First-principles data

| Formula | Symmetry | Method | Enthalpy of formation [eV per atom] |
|---|---|---|---|
| La2Ag3Al4Ge | P-4m2 | DFT (PBEsol) | -0.44 |